InZn2LiO4 [No. 121]; PBEsol; hole mass (harmonic mean over directions): 0.615 m_e; shear modulus (Hill average): 31.79 GPa; Young's modulus (Hill average): 86.49 GPa; elastic constant C11: 116.5 GPa; elastic constant C12: 94.26 GPa
Ag2GeTe2S [No. 36]; HSE06; hole mass (harmonic mean over directions): 0.784 m_e; energy of mixing from Ag2GeS3 and Ag2GeTe3 in the Cmc21 structure: 35.15 meV/atom
ordered In0.25Al0.75As0.25Sb0.75 [No. 6]; HSE06; hole mass (harmonic mean over directions): 0.170 m_e
MgLiSeI [No. 160]; PBEsol; hole mass (harmonic mean over directions): 0.627 m_e; shear modulus (Hill average): 9.71 GPa; Young's modulus (Hill average): 26.29 GPa; elastic constant C11: 51.12 GPa; elastic constant C12: 25.72 GPa
ordered Mg0.2Hg0.6Zn0.2S [No. 160]; r2SCAN; hole mass (harmonic mean over directions): 0.238 m_e
MgSc2Se4 [No. 160]; PBEsol; hole mass (harmonic mean over directions): 0.416 m_e; shear modulus (Hill average): 13.00 GPa; Young's modulus (Hill average): 36.30 GPa; elastic constant C11: 78.10 GPa; elastic constant C12: 60.66 GPa
InCaCsBr2Cl4 [No. 5]; PBEsol (remark: doubtful); hole mass (harmonic mean over directions): 6.737 m_e
CaGeTe2 [No. 166]; LDA; hole mass (harmonic mean over directions): 0.628 m_e
Pb4CdS3Se2 [I4mm]; r2SCAN; hole mass (harmonic mean over directions): 0.247 m_e
ordered Cd0.5Mg0.5Se0.25Te0.75 [No. 160]; TASK; hole mass (harmonic mean over directions): 0.403 m_e
Al6PAs5 [No. 21]; LDA; hole mass (harmonic mean over directions): 0.255 m_e
MgCdZn3Te5 [R3m]; rMGGAC; hole mass (harmonic mean over directions): 0.441 m_e